DFT results

Task: estimate the GGA-PBEsol result for hexagonal wurtzite GaN having Zn on 12.5% of its cation sites and compensating vacancies on 4.17% of its N sites (stress-free, one quasi-random Ga42Zn6N46 cell, uniform polarization reversal through the layered hexagonal structure).
Answer: spontaneous polarization (half the charge switched along c) 124.9 μC/cm²

Task: estimate the r²SCAN+rVV10 result for titanium-doped tetragonal-phase ZrO2 (P42/nmc), doping level 6.25% of cation sites (clamped to the polar phase's (111) plane at -1% biaxial strain, in its own lowest orientation, one quasi-random Zr30Ti2O64 cell) (remark: not checked against measurements).
Answer: shortest edge of the pseudocubic cell 5.063 Å, middle edge of the pseudocubic cell 5.066 Å and longest edge of the pseudocubic cell 5.223 Å

Task: estimate the ωB97M-V//ωB97X-D3(BJ) result for the gas-phase ion-pair formation e⁻ + FeCl2(CO)3 → FeCl2(CO)2⁻ + CO⁺ + e⁻ (remark: not checked against measurements; far from the other functionals; a ground state's spin is unsure).
Answer: thermochemical threshold energy at 0 K 12.03 eV

Q: What does r²SCAN give for an In atom (bonded to 6 O; 3.41 Å from the defect) at an O vacancy (charge 0; the missing O was bonded to 3 In and 1 Zn; nearest metals Zn at 1.5 Å, In at 2.0 Å, In at 2.4 Å, In at 2.7 Å and In at 3.4 Å) in amorphous In-Ga-Zn oxide (In:Ga:Zn = 3:1:2) (remark: such values missed their lab check, which had only other elements; a learned potential made the glass; includes a lasting rearrangement of the glass)?
A: The quadrupole coupling C_Q of ¹¹⁵In is 163 MHz and the field-gradient asymmetry η is 0.43.

Q: What does r²SCAN+rVV10//rev-vdW-DF2 give for an adsorbed layer of CH3 on Al-terminated Al3Ti(110) (1.4 nm² cell) (remark: not checked against measurements; at best metastable in rev-vdW-DF2)?
A: The mean adsorption energy per adsorbate (negative if bound) (7.1 per nm²) is -1.76 eV, the mean adsorption energy per adsorbate (negative if bound) (8.6 per nm²) is -1.70 eV and the mean adsorption energy per adsorbate (negative if bound) (10.0 per nm²) is -1.60 eV.

Task: estimate the HSE06 on r²SCAN+rVV10 geometries result for Pca2₁ HfO2 with 6.25% Al on cation sites and compensating vacancies on 1.56% of O sites, dopants filling adjacent cation planes perpendicular to the b axis in turn (stress-free, Hf30Al2O63 cell, uniform polarization reversal with oxygen crossing the cation planes, through Pbcm) (remark: not checked against measurements).
Answer: switching barrier 202.6 meV per formula unit

Q: What does r²SCAN with semicore states give for an O atom (bonded to 2 In and 2 Zn at 1.92 to 2.12 Å) in low-density a-InGaZnO4 (ρ = 5.53 g/cm³) (defect-free, quenched sample 2) (remark: such values missed their lab check; a learned potential made the glass)?
A: The quadrupole coupling C_Q of ¹⁷O is -1.50 MHz.

Task: estimate the transition-state theory on r²SCAN+rVV10 result for the reaction Si-C + CH3OH → Si-OCH3 + H-C of one molecule with one Si-C bond in hydrogenated a-SiCN containing 39 atom % H (Si36N22C28H54 supercell) (at one 1.92 Å bond picked for a low transition state, with the attacked Si bonded to 2 N and 2 C, and the leaving C to 1 H and 3 Si at angles of 93°, 102° and 146° to the bond) (remark: not checked against measurements; the glass is a bond-switching model; no tunnelling or back reaction).
Answer: log10 of the prefactor in s⁻¹ (including the zero-point term, 900 °C) 11.5

Q: What does r²SCAN + transition-state theory with r²SCAN vibrations give for the Al adatom on Al-terminated D022 Al3V(101) (ideal cut, lowest-energy termination) (remark: this method missed its lab check on pure metals' adatoms; uses lower magnetic states in which it wasn't relaxed; this ideal face wouldn't be stable in equilibrium)?
A: The log10 of the defect's own diffusion coefficient in cm²/s at 300 °C (across [010]) is -12.4.

Task: estimate the PBE0-D3(BJ)/SMD//B3LYP-D4 with no outer waters result for the aqueous conversion of [Y(OH)4(H2O)2]⁻ (distorted octahedral, singlet) to [Y(OH)4]⁻ (tetrahedral, singlet) (balanced by liquid water) (remark: not checked against measurements).
Answer: standard Gibbs energy change at 25 °C -11.8 kJ/mol

Task: estimate the rev-vdW-DF2 result for the bond scission of adsorbed CH3CH2CH2 that gives CH3CHCH2* and H* on molybdenum (321).
Answer: C-H distance in the transition state (breaking bond) 1.55 Å, magnitude of the transition state's imaginary frequency (rigid slab) 794 cm-1, net Bader charge on the adsorbate in the transition state -0.59 e and zero-point correction to the forward barrier -0.12 eV

Q: What does r²SCAN-D4/SMD//B3LYP-D4 give for the aqueous reaction of water with the GeSn model cluster GeH2(OH)-SnH3 that breaks the Ge–Sn bond (3 further explicit waters, in pure water, an alternative to the lowest path found, direct path with no adduct) (remark: this method missed its lab check)?
A: The Gibbs energy barrier at 25 °C (largest rise from the reactants or any minimum reached first) is 104.2 kJ/mol.

Q: What does HSE give for 3.12 cat.% La + 3.12 cat.% Al co-doped tetragonal Hf0.5Zr0.5O2 (P42/nmc) with compensating O vacancies on 1.56% of O sites (stress-free, one quasi-random Hf15Zr15LaAlO63 cell) (remark: not checked against measurements; the tetragonal cell is distorted, and is tetragonal only on average)?
A: The shortest edge of the pseudocubic cell is 5.092 Å, the middle edge of the pseudocubic cell is 5.114 Å and the longest edge of the pseudocubic cell is 5.132 Å.

Task: estimate the harmonic transition-state theory on optB88-vdW//rev-vdW-DF2 result for the reaction AlH3(N(CH3)3)* → AlH2(N(CH3)3)* + H* on Ir(111) precovered with 11.6 Al per nm² (1.03 nm² cell) (remark: the same calculation in rev-vdW-DF2 missed its lab check on clean surfaces' barriers; the surface itself rearranges; the search may have missed a lower arrangement of the layer; no saddle, as the path falls straight to the products; may be too fast, as any rise to the separated fragments isn't counted).
Answer: log10 of the reaction probability per collision from the gas (300 °C) 0.0

Q: What does LAK on r²SCAN geometries give for an O atom (bonded to 3 In and 1 Ga; 2.88 Å from the defect) at an O vacancy holding one H (charge -1; as H on metal; the missing O was bonded to 3 In and 1 Zn; nearest metals In at 1.7 Å, In at 2.0 Å, In at 2.3 Å, In at 3.5 Å and In at 3.9 Å) in non-crystalline In–Ga–Zn oxide with [In]:[Ga]:[Zn] = 10:1:1 (remark: such values missed their lab check; a learned potential made the glass; it may ionize in a larger cell; metals trap two of the electrons, and in HSE06 such forms are almost never as stable as charge +1)?
A: The quadrupole coupling C_Q of ¹⁷O is -3.03 MHz.

Task: estimate the r²SCAN + T-matrix and Boltzmann transport result for H on As's site in zinc-blende InAs (F-43m) (charge +2, H relaxed off the site, like an interstitial beside a vacancy, no free-carrier scattering, 1e20 defects/cm³) (remark: this method missed its lab check on dopants that give free carriers; the defect's scattering is probably a little low; the host's gap nearly or wholly closes in this functional).
Answer: lattice thermal conductivity at 300 K (free paths limited by boundaries to 20 nm) 2.22 W/(m K), lattice thermal conductivity at 300 K (free paths limited by boundaries to 100 nm) 3.57 W/(m K) and lattice thermal conductivity at 300 K (free paths limited by boundaries to 1000 nm) 5.40 W/(m K)

Task: estimate the r²SCAN result for NbN (Fm-3m) (in shear on (110) along [1-10], other stresses relaxed) (remark: in r2SCAN the structure is unstable, or nearly so, even before it's strained).
Answer: strain energy (at 1.4% shear strain) 1.8 meV/atom, strain energy (at 3.5% shear strain) 11.0 meV/atom, strain energy (at 7% shear strain) 41.2 meV/atom, strain energy (at 10.5% shear strain) 87.4 meV/atom, strain energy (at 14% shear strain) 143.1 meV/atom and strain energy (at 17.5% shear strain) 203.1 meV/atom

Q: What does PBE0-D3(BJ)/SMD//B3LYP-D4 with no outer waters give for the aqueous conversion of [Zn(CHN4)(H2O)5]⁺ (octahedral, singlet, ligand bound by 1 ring N) to [Zn(CHN4)(H2O)4]⁺ (trigonal bipyramidal, singlet, ligand bound by 1 ring N) (balanced by liquid water; ligand, in any protonation state: tetrazolate) (remark: not checked against measurements)?
A: The standard Gibbs energy change at 25 °C is -0.5 kJ/mol.

Q: What does PBE0-D3(BJ) give for the gas-phase reaction ZnMeEt → ZnMe + Et?
A: The Zn-C distance to the leaving ligand in the reactant is 1.939 Å, the total Wiberg-Mayer bond order to the leaving ligand is 0.55, the relaxed force constant of the bond that breaks is 219 N/m, the Bader charge on the leaving ligand in the reactant is -0.40 e and the electronic dissociation energy to unrelaxed fragments is 322 kJ/mol.

Q: What does LC-ωPBE give for a non-defective Si–O linkage near the a-SiO2/a-InGaZnO4 heterointerface (model 2) (2.1 Å into the amorphous SiO2 from interface 1, total charge 0, reaction: Si-O + a free H atom → Si• + H-O) (remark: one path at one site in one model; an end point may not be fully relaxed; a higher saddle may be missing; more than one step, with one saddle converged; the path dips below its end; not checked against measurements)?
A: The reverse barrier is 0.57 eV.

Task: estimate the HISS result for near-interfacial V_O defect with one N atom added, a-Al2O3 on a-InGaZn4O7 (0.1 Å into the amorphous Al2O3 from interface 1) (remark: one site in one model; the same calculation in HSE06 missed its lab check).
Answer: transition level above valence band of amorphous InGaZn4O7 (+1/-1) 2.07 eV

Q: What does a collision-limit estimate on ωB97M(2)//PBE0-D3(BJ) give for the gas-phase reaction Ni(dmamp)2 → Ni(dmamp) + dmamp (dmamp: 1-dimethylamino-2-methyl-2-propoxo) (remark: not checked against measurements; a ground state's spin is unsure)?
A: The log10 of an upper bound on the high-pressure rate constant in s⁻¹ (200 °C) is -29.6, the log10 of an upper bound on the high-pressure rate constant in s⁻¹ (300 °C) is -20.4 and the log10 of an upper bound on the high-pressure rate constant in s⁻¹ (400 °C) is -14.0.

Q: What does GGA-PBEsol give for Cl substituting for Al at the metastable form of the coincidence interface of Al-terminated θ-CuAl2(001) with Ta-terminated WC-type TaN(0001) (one solute atom per 1.08 nm², matched at 3:15 surface cells, rotated by 15°, TaN strained by 0.1% and -3.7%) (remark: the same calculation in r2SCAN missed its lab check; an idealized interface, with no sites tried inside the TaN; the clean interface may be only metastable; the fracture surfaces are metastable; the conductor would break within itself first)?
A: The Rice-Wang change in the work of separation per solute atom (negative if embrittling) (solute on the CuAl2 fracture surface) is -2.86 eV.

Q: What does HSE06 ΔSCF on r²SCAN+rVV10 geometries give for a Hf atom (in Cl3Hf; bonded to 3 Cl, and to 3 O of the surface) of the adsorbed product of the step O-H* + HfCl4 → O-HfCl3* + HCl on GaN(0001) surface with 3/4 of the topmost Ga atoms terminated by OH and the remaining 1/4 by H2O (coverage 0.95 per nm²) (remark: its lab check passed, but had no case like this; the slab has an unscreened polarization field; the surface is metastable, as it has a lower form; the slab's own field lowers the top's lines by roughly 0.2 eV against the substrate's; its calibration, in a metal, may not carry over; the product may have lower forms; less sure for a transition metal in a compound)?
A: The core-level Hf 4f7/2 binding energy (from the vacuum level of the adsorbate-free surface, calibrated to one measured line) is 22.07 eV.

Q: What does CCSD(T)//PBE0-D3(BJ) give for the gas-phase reaction Ge(NMe2)3(OH) → Ge(NMe2)3 + OH (remark: not checked against measurements)?
A: The bond dissociation enthalpy at 298 K is 435.3 kJ/mol.

Task: estimate the ωB97M-V/SMD//B3LYP-D4 with 12 explicit outer waters result for the aqueous [Cu(C3H6NO3)(H2O)4]⁺ ion (octahedral, doublet, ligand bound by 1 amine N and 1 carboxyl O, protonated at alcohol O; ligand, in any protonation state: L-serinate).
Answer: total intrinsic atomic orbital charge on the outer waters 0.28 e

Q: What does ωB97M-V//ωB97X-D3(BJ) give for gaseous RhF2Cl⁻ (doublet, anion of: chlorodifluororhodium) (remark: a ground state's spin is unsure)?
A: The electronic energy of the quartet relative to the doublet is 0.14 eV.

Q: What does r²SCAN+rVV10 give for La,Ti-codoped polar orthorhombic (Pca2_1) Hf0.5Zr0.5O2 with La on 6.25% and Ti on 3.12% of the cation sites and compensating vacancies on 1.56% of the O sites (stress-free, one quasi-random Zr15Hf14La2TiO63 cell, uniform polarization reversal with oxygen crossing the cation planes, through Pbcm)?
A: The mean travel of the anions relative to the cations is 0.707 Å and the effective charge of an anion over its travel is -2.03 e.

Q: What does PBEsol on HSE06 geometries give for the indium–carbon complex (In_Si–C_i) in silicon (charge 0, spin 1/2, about Cs symmetry, nucleus: Si with 4 Si at 2.33 to 2.36 Å, 3.16 Å from the atom with the most spin, mean of 2 alike) (remark: sensitive to the k-mesh; rough, as it's sensitive to the k-mesh; the isotropic part lacks core polarization)?
A: The isotropic ²⁹Si hyperfine coupling a is -14.1 MHz and the axial ²⁹Si hyperfine coupling b (A∥ = a + 2b) is -3.06 MHz.

Q: What does r²SCAN+rVV10 give for the etch step (*Ge)3GeF + H2O(g) → (*Ge)2GeF(OH) + *GeH (H2O breaking the Ge-Ge back bond) on Ge(111) with a single hydrogen atom chemisorbed on each first-layer germanium atom (1.25 nm² cell)?
A: The change in the cell's outward dipole (at the transition state, from the surface before the step) is 0.19 e Å, the Hirshfeld charge of the reacting O atom (at the transition state) is -0.21 e, the Hirshfeld charge of the reacting H atom (at the transition state) is 0.01 e and the change in the cell's outward dipole (with the products adsorbed, from the surface before the step) is 0.13 e Å.

Task: estimate the ωB97X-D3(BJ) result for the gas-phase ligand exchange TiI4 + SiH2Cl2 → TiHI3 + SiHCl2I.
Answer: activation entropy at 298 K and 1 bar (from separated reactants, singlet path) -168.0 J/(mol K) and zero-point contribution to the activation enthalpy (from separated reactants, singlet path) 1.9 kJ/mol

Q: What does one-shot HSE06 on r²SCAN+rVV10 orbitals and geometries give for a free-standing (100) film of 5 cation layers cut from tetragonal (P42/nmc) ZrO2 (indexed on a 3.6 × 3.6 × 5.2 Å cell, bare) (remark: not checked against measurements; the k-mesh can miss a band edge)?
A: The ionisation energy (mean of both faces) is 6.19 eV, the electron affinity (mean of both faces) is 1.46 eV and the calculated band gap (counting any surface states) is 4.74 eV.